Simulation summary

Calculations on a surface Ti atom (bonded to 5 N, and to C of the adsorbate; 0.1 Å below the adsorbate-free surface's top heavy atom) beside intact adsorbed GaMe3 on bare TiN(100) (coverage 0.86 per nm²) with PBEsol ΔSCF on r²SCAN+rVV10 geometries (remark: its lab check passed, but had no case like this) yield a core-level Ti 2p3/2 binding-energy shift (relative to the substrate's own line) of 0.07 eV.